- Cl-for-Al substitution at the Σ5 (310)[001] STGB of θ-CuAl2, substituting on the most open Al site, one solute atom per 0.91 nm²: r2SCAN (remark: not checked against measurements) bulk-to-segregation-site energy difference for the solute, substitutional in bulk CuAl2 as reference (negative = exothermic segregation) -1.30 eV
- polarite (PdBi), r2SCAN structure, axes b < a < c: LAK + Boltzmann transport with a constant relaxation time (remark: the same calculation in r2SCAN missed its lab check on Hall coefficients for a constant mean free path) ordinary low-field Hall coefficient R_H for B ∥ a at 295 K (negative for electrons) 0.865 ×10⁻¹⁰ m³/C, ordinary Hall coefficient for B ∥ b and ω_cτ ≪ 1 at 295 K (R_H < 0 for electrons) 1.52 ×10⁻¹⁰ m³/C, normal Hall coefficient at 295 K in a weak magnetic field parallel to c (negative for n-type conduction) 2.78 ×10⁻¹⁰ m³/C, direction-averaged initial slope dρ_H/dB of the ordinary Hall resistivity at 295 K (negative if electron-like) 1.72 ×10⁻¹⁰ m³/C
- bare Mo(110), adsorbed product of the step SiH3* → SiH2* + H* (earlier: SiH4 dissociates at its bond to H), coverage 0.89 per nm²: r2SCAN on r2SCAN+rVV10 geometries (remark: the product may have lower forms) work function of the adsorbate-covered surface 4.58 eV
- interstitial O atom in the vicinity of the a-HfO2/a-InGaZn4O7 interface, 2.8 Å into the amorphous InGaZn4O7 from interface 1, bonded to 1 In + 1 O + 1 Zn at charge +1, bonded to 1 Ga + 3 Zn at charge -2: HSE06 (remark: one site in one model; a metastable level; the glass itself may hold the carrier; the defect moves or rebonds away from this site; its depth differs with its charge; this method missed its lab check) (0/-1) charge transition level above the VBM of amorphous InGaZn4O7 2.18 eV, E_c − E(0/-1), amorphous InGaZn4O7 0.30 eV, (0/-1) charge transition level above the VBM of amorphous HfO2 1.87 eV, E_c − E(0/-1), amorphous HfO2 3.68 eV, (-1/-2) charge transition level above the VBM of amorphous InGaZn4O7 1.69 eV, E_c − E(-1/-2), amorphous InGaZn4O7 0.78 eV
- gaseous TeBr4, name: tellurium tetrabromide: B2GP-PLYP-D3(BJ)//ωB97X-D3(BJ) (remark: not checked against measurements) VIE 9.49 eV, AIE 9.21 eV, vertical first electron affinity 2.10 eV, adiabatic electron affinity E_ea 3.50 eV, E(neutral) − E(anion) at the anion's equilibrium geometry 4.25 eV
- gas-phase dissociative ionization e⁻ + tBuI → tBu + I⁺ + 2 e⁻, parent molecule: tert-butyl iodide: CCSD(T)//ωB97X-D3(BJ) 0 K thermochemical threshold energy 12.55 eV
- chlorine interstitial (Cl_i) in low-density amorphous InGaZnO4, density 4.75 g/cc, at a site where it rests at charge -1 as a chloride ion, with Cl bonded to Zn at 2.28 Å, In at 2.83 Å, In at 2.98 Å, Fermi level at the conduction band minimum, against ½Cl2: HSE06 (remark: a learned potential made the glass; not checked against measurements; one site in one model) defect formation energy E^f[X^q] for q = -1 -1.91 eV
- Ti(N(CH3)2)(NH)(ad) + H(ad) → Ti(NH)(ad) + HN(CH3)2(ad) (TiN(100) slab, N/Ti termination): RPBE//rev-vdW-DF2 (remark: this method puts whole depositions too far uphill) ΔE_rxn (species adsorbed separately) 0.85 eV
- single Nb atom on freestanding monolayer 1H-MoS2 with one Mo and three adjacent S atoms removed from the upper face: RPBE on r2SCAN+rVV10 geometries (remark: the same calculation in r2SCAN+rVV10 missed its lab check) E_b at the lowest-energy site, relative to the free atom (positive = bound) 8.09 eV, energy of the transition state for crossing the sheet, with the free atom as zero -6.17 eV, energy of the most strongly bound site measured from the adatom state on the pristine sheet -5.93 eV, transition-state energy of through-layer migration, adatom on the pristine layer as reference -4.02 eV
- SiHCl* dissociation to SiH* + Cl* at the (111) surface of nickel: RPBE//rev-vdW-DF2 energy barrier for the surface reaction from the adsorbed initial state 0.19 eV
- Al,Ga-codoped polar orthorhombic (Pca2_1) Hf0.5Zr0.5O2 with Al on 6.25% and Ga on 6.25% of the cation sites and compensating vacancies on 3.12% of the O sites, stress-free, one quasi-random Hf14Zr14Al2Ga2O62 cell, lowest unconstrained path found for polarization reversal in 32 formula units: LDA (remark: not checked against measurements; the polar phase is strongly distorted) ferroelectric switching energy barrier 65.1 meV per formula unit
- clean α-Al2O3(0001) surface, Cl atom (in Cl5Si2; bonded to Si, and to Al of the surface; Cl-Si 2.39 Å, Cl-surface Al 2.39 Å) of reacted Si2Cl6 (split into Cl5Si2 (on Al and O) and Cl (on Al)), coverage 0.73 per nm²: PBEsol ΔSCF on r2SCAN+rVV10 geometries (remark: its lab check passed, but had no case like this; other products may be lower) binding energy E_b of the chlorine 2p3/2 level with respect to the vacuum level of the surface without adsorbates (calibrated to one measured line) 203.83 eV
- H-covered Si(001)-2×1, band of the Ge-H stretch of GeH2 bonded to two Si (the lower in wavenumber of 2 such; one mode per cell) at the reacting site before the step H* + H* → H2(g) (with both atoms from the first of two neighbouring top atoms that aren't dimerised (SiH-H and GeH-H); each site atom also has an outer H), 2.4 nm² cell: rev-vdW-DF2 average length of the stretching bonds 1.552 Å
- Y:ZrO2 in the antipolar Pbca phase, 6.25 cation% Y, with compensating V_O on 1.56% of O sites, clamped to the polar phase's (111) plane at -3% biaxial strain, in its own lowest orientation, one quasi-random Zr30Y2O63 cell: r2SCAN (remark: not checked against measurements) ΔE relative to the polar Pca2_1 film -5.9 meV per formula unit
- CH3CCHC on the Co/Si-terminated (100) surface of CoSi: rev-vdW-DF2 net Bader charge of the adsorbate -1.88 e, adsorption-induced work function change at a coverage of one adsorbate per 1.17 nm² -0.34 eV, highest adsorbate normal-mode frequency (harmonic approximation) 3010 1/cm
- conversion of [Sb(OH)3] to [Sb(C6H6O7)(OH)(H2O)] in water with uptake of C6H8O7 and release of H2O, ligand, in any protonation state: citrate: r2SCAN-D4/SMD//B3LYP-D4 with 12 explicit outer waters (remark: not checked against measurements, and ωB97M-V/SMD's mean absolute error on binding constants is 1.8 log units) log10(K_eq) at T = 25 °C 4.1
- SiBr2N(CH3)2* on Si-terminated TiSi2(021) (C49 phase, cell with a < c < b): rev-vdW-DF2 (remark: some starts fell apart, so it may be short-lived) net Bader charge of the adsorbate -0.63 e, adsorption-induced work function change at a coverage of one adsorbate per 1.36 nm² -0.38 eV, highest adsorbate normal-mode frequency (harmonic approximation) 3032 1/cm
- B19 MoIr (Pmma, no. 51): PBEsol (remark: not checked against measurements) areal ballistic conductance for transport normal to the (111) plane 1.16 ×10¹⁵ S/m², ballistic conductance per area, mean over all planes 1.11 ×10¹⁵ S/m²
- Si-terminated hexagonal MoSi2(10-11) surface with a layer of adsorbed H atoms, 1.07 nm² cell: rev-vdW-DF2 (remark: not checked against measurements; the surface itself rearranges) ΔE_f per adsorbate at 23.4 nm^-2 vs. H2(g), mean -0.05 eV
- dissociative ionization of gas-phase SiH2(NiPr2) by electron impact to give SiH(NiPr2)⁺ + H + 2e⁻: PBE0-D3(BJ)//ωB97X-D3(BJ) (remark: not checked against measurements) 0 K thermochemical threshold energy 9.73 eV
- clean RuAl(110), F atom (bonded to Al and Ru of the surface; one of 2 alike) of reacted F2 (split into 2 × F (on Al and Ru)), coverage 1.00 per nm²: RPBE ΔSCF on r2SCAN+rVV10 geometries (remark: its lab check passed, but had no case like this; other products may be lower) binding energy E_b of the fluorine 1s level with respect to the Fermi energy after calibration to one experimental line 684.17 eV
- monoclinic HfO2 (P21/c), Hg on Hf's site, net spin 1 μB at charge -3 and 0 μB at charge -4, in a metastable form at charge -3: r2SCAN (remark: one charge is never the lowest (negative U); it has rearranged away from the named sites; such values missed their lab check) Franck–Condon relaxation energy in charge state -3 after a vertical transition from charge state -4 1.22 eV, S_HR in charge state -3, from the geometry of charge state -4 73, effective phonon energy at charge -3, -3/-4 configuration coordinate 13 meV, Franck–Condon relaxation energy in charge state -4 after a vertical transition from charge state -3 1.45 eV, S_HR in charge state -4, from the geometry of charge state -3 69, effective phonon energy at charge -4, -3/-4 configuration coordinate 18 meV
- diffusion of the Al vacancy in bulk CsCl-type RhAl: r2SCAN (remark: not checked against measurements) migration activation energy 2.22 eV
- Ga2O3 (amorphous), H atom (no metal; nearest O at 2.38 and 2.60 Å) with the most spin in its sphere at interstitial H (charge 0; as unbonded H; nearest metals Ga at 2.6 Å, Ga at 2.9 Å, Ga at 2.9 Å, Ga at 2.9 Å and Ga at 3.0 Å): LAK on r2SCAN geometries (remark: a learned potential made the glass; the structure isn't a minimum in HSE06; this form is never the stable one in HSE06) N_s↑ − N_s↓ in the atom's PAW sphere 0.363 electrons
- bare TiN(100) surface relative to an amorphous Si3N4 surface with NH2 and NH densities of 4.3 and 4.3 nm⁻², initial uptake of tricarbonyl(trimethylenemethane)ruthenium after the inhibitor acetic acid (100 Pa; a layer with a one-molecule gap in each cell wherever it stays), precursor at 10 Pa: transition-state theory on r2SCAN+rVV10 (no better than guessing on published processes) (remark: this method missed its lab check on sticking probabilities; first steps on ideal surfaces, not a film's selectivity; one patch of a glass that a learned potential made; the limits are for a further step that takes 1 s or no time; the slab has a lower form; this approach missed its lab check on selectivity; uptake on Si3N4 may be too low; uptake on TiN(100) is rough) log₁₀ of uptake rate on TiN(100) over Si3N4 (lower limit, 150 °C) -0.6, log₁₀ of uptake rate on TiN(100) over Si3N4 (lower limit, 250 °C) -0.5, log₁₀ of uptake rate on TiN(100) over Si3N4 (lower limit, 350 °C) -0.4, upper-bound log10 uptake-rate ratio TiN(100)/Si3N4 at 150 °C 13.6, upper-bound log10 uptake-rate ratio TiN(100)/Si3N4 at 250 °C 11.0, upper-bound log10 uptake-rate ratio TiN(100)/Si3N4 at 350 °C 9.3
- N-terminated rock-salt TaN(111) / bcc Mo(110) junction, listed from the bottom up, matched at 5:6 surface cells, strained by up to 0.7%, each crystal's close-packed rows turned from the last one's by 19°: PBEsol with spin–orbit coupling + Landauer transport (remark: the same calculation in r2SCAN missed its lab check on sharp joins of pure metals; an idealized interface) area-normalized resistance 1.66 fΩ m², average electron backscattering probability at the interface for incidence from the lower TaN 73.5 %, mean electron reflection probability for incidence from the upper Mo 65.0 %, Landauer conductance per unit area 0.4175 ×10¹⁵ S/m²
- NiAl (nickel monoaluminide) (Pm-3m, no. 221), in compression along [100], other stresses relaxed: r2SCAN effective elastic modulus of the slowest sound wave at a compressive strain of 8% 12.0 GPa, effective elastic modulus of the slowest sound wave at a compressive strain of 10% 6.2 GPa
- gas-phase dissociative ionization e⁻ + MgH(OiPr) → Mg(OiPr)⁺ (rearranged) + H + 2 e⁻: r2SCAN-D4//ωB97X-D3(BJ) (remark: not checked against measurements) 0 K thermochemical threshold energy 9.95 eV
- Hf(OMe)4 adsorbed on amorphous Si3N4 with 4.3 NH2 and 4.3 NH per nm², coverage 0.86 per nm², intact: r2SCAN+rVV10 (remark: one small patch, and a learned potential made the glass; the surface is metastable, as it has a lower form) net Bader charge of the adsorbate -0.19 e, adsorption-induced vacuum level shift 0.09 eV
- amorphous In-Zn oxide (In:Zn = 1:5), H atom (neighbours Zn at 1.73 Å (which has 4 O), Zn at 1.76 Å (4 O); nearest O at 2.44 and 2.47 Å) at interstitial H (charge 0; as H on metal; nearest metals Zn at 1.7 Å, Zn at 1.8 Å, Zn at 2.9 Å, Zn at 3.2 Å and Zn at 3.2 Å): LAK on r2SCAN geometries (remark: a learned potential made the glass; this form is never the stable one in HSE06) A_iso(¹H) 552 MHz, ¹H A-tensor principal value (smallest by absolute value) 551 MHz, principal value of A(¹H) with the second-largest magnitude 552 MHz, largest-magnitude principal value of the ¹H hyperfine tensor 552 MHz
- amorphous SiO2 with 4.1 Si-CH3 per nm², Al atom (bonded to 3 C, and to O of the surface) of intact adsorbed AlMe3, coverage 0.69 per nm²: PBEsol ΔSCF on r2SCAN+rVV10 geometries (remark: its lab check passed, but had no case like this; one small patch, and a learned potential made the glass; its calibration, in a metal, may not carry over; at best metastable, as a reacted form is lower) binding energy E_b of the aluminum 2p3/2 level with respect to the vacuum level of the surface without adsorbates (calibrated to one measured line) 77.21 eV
- LaScO3 perovskite, (001) film at 0% biaxial strain, space group Pnma: r2SCAN+rVV10 (remark: not checked against measurements) ΔE_strain relative to the unstrained structure 0.2 meV per formula unit, ⟨σ_∥⟩ (tension positive) 0.1 GPa